First-principles data

amorphous InGaZnO4 of low density (4.75 g/cm³), Ga atom (bonded to 4 O; 3.15 Å from the defect) at interstitial H (charge +1; as a hydroxyl; nearest metals Ga at 2.4 Å, Zn at 2.6 Å, Ga at 3.2 Å, In at 3.2 Å and Ga at 3.4 Å) by HSE06 on r2SCAN geometries (remark: such values missed their lab check; a learned potential made the glass; includes a lasting rearrangement of the glass) => quadrupole coupling C_Q of ⁷¹Ga -8.4 MHz